InAl$_3$O$_6$ (space group R3, no. 146), N incorporated on the O sublattice (N$_{\mathrm{O}}$) (4-fold site), 16.7% N substitution
functional: DFT-LDA
total spin moment per cell: 1 μ_B
largest local spin magnetic moment μ$_{spin}$: 0.628 μ_B

Rb$_2$MnS$_2$ (space group Ibam, no. 72), Ba incorporated on the Rb sublattice (Ba$_{\mathrm{Rb}}$), 12.5% Ba substitution
functional: LDA+U
remark: doubtful: the moment doesn't fit the electron count, so bands are partly filled on this k-mesh
total spin moment per cell: 19.11 μ_B
largest local spin magnetic moment μ$_{spin}$: 4.398 μ_B

LaSi$_2$NbO$_8$ (space group I$\bar{4}$m2, no. 119), neutral Si vacancy (V$_{\mathrm{Si}}$) (site 1 of 2), simulation box of 36 atoms
functional: GGA-PBEsol
total spin moment per cell: 4 μ_B
largest local spin magnetic moment μ$_{spin}$: 0.470 μ_B

Sn$_4$S$_7$Se (space group Pm, no. 6), N incorporated on the S sublattice (N$_{\mathrm{S}}$) (site 7 of 7), 1 of 14 replaced
functional: PBE+D3
remark: doubtful
total spin moment per cell: 1 μ_B

Zn3S2Se (space group P3m1), neutral Zn vacancy (site 2 of 6), 36-atom cell
functional: PBE+D3
remark: doubtful: the moment doesn't fit the electron count, so bands are partly filled on this k-mesh
total spin moment per cell: 0.647 μ_B
largest local spin magnetic moment μ$_{spin}$: 0.108 μ_B

NbV3O8 (space group C2/m), Ta substituting for Nb, 1 in 4
functional: HSEsol
total spin moment per cell: 16 μ_B
largest local spin magnetic moment μ$_{spin}$: 1.177 μ_B

K$_2$GeAs$_2$ (space group Ibam, no. 72), Se incorporated on the As sublattice (Se$_{\mathrm{As}}$), 12.5% Se substitution
functional: AM05
remark: doubtful: the moment doesn't fit the electron count, so bands are partly filled on this k-mesh
total spin moment per cell: 0.850 μ_B
largest local spin magnetic moment μ$_{spin}$: 0.093 μ_B

SnSi$_3$O$_8$ (space group P2/m, no. 10), N incorporated on the O sublattice (N$_{\mathrm{O}}$) (site 4 of 4), 6.25% N substitution
functional: GGA-PBEsol
total spin moment per cell: 1 μ_B
largest local spin magnetic moment μ$_{spin}$: 0.282 μ_B